Simulation summary

Crystal; Symmetry; Case; observed; Functional; Remark; Result
CsO₄RbW; P-3m1; -; -; r2SCAN; -; formation energy -2.33 eV atom⁻¹
CaCsO₄Ta; R-3; gap: HSE06, wavelength: 589, thickness: 500; -; r2SCAN; -; calculated Kane parameter E_p for the transition across the lowest direct bandgap 0.00 eV
cubic perovskite strontium lithium hydride; -; -; -; r2SCAN+rVV10; -; "mean refractive index change per unit pressure 6.86 10⁻³ per GPa; maximum stress-optic coefficient 10.62 per TPa; maximum acousto-optic figure of merit M_2 for longitudinal waves 2.67 10⁻¹⁵ s³/kg; maximum Brillouin figure of merit n⁷p²/(ρv) 209 10⁻⁹ m² s/kg"
Co₃CuO₄; Cmce; -; -; r2SCAN+U; -; "saturation magnetisation μ_0M_s 0.00 T; energy by which FM order is favored over the best competing order -54.6 meV per magnetic atom"
lithium fluoride; -; -; refractive index = 1.392 (single crystal, visible); r2SCAN, of the electrons alone, at long wavelengths; -; "refractive index 1.412; birefringence 0.000"
Ba4NiAu; Pmc21; wavelength: 633, thickness: 10; -; PBEsol, for the best-conducting or the mean polarisation; above a zero of ε1 at 4.49 eV that is too damped to count; lowest plasmon energy (best-conducting or mean polarization) 7.35 eV
CdCu₂Zr; Fm-3m; -; -; r2SCAN; -; "lowest principal plasma energy 4.33 eV; flat-surface solar absorptance 48 %; plasmonic FOM (−Re ε/Im ε) at 633 nm 0.04; spectral reflectance at 633 nm 43 %; light transmittance τ_v for a 10-nm-thick layer 38 %"
TaNbS6; Pm; -; -; r2SCAN, from the optical spectrum; -; ω_p,intra 5.04 eV